Computed values

Q: What does DFT-HSE06 give for Mn on Ga's site next to interstitial H in wurtzite GaN (P63mc) (charge +1, spin 2, about Cs symmetry)?
A: The sum of Ga atomic spin populations is 0.08 electrons, the sum of H atomic spin populations is 0.08 electrons, the sum of Mn atomic spin populations is 3.71 electrons and the sum of N atomic spin populations is 0.13 electrons.